Computed values

Task: estimate the r2SCAN+rVV10 result for tetragonal LaOCl(001) on a cubic InP(100) substrate.
Answer: W_sep 0.619 J/m2, minimum distance across the interface d_min 2.82 Å and potential step due to the interface dipole 0.126 eV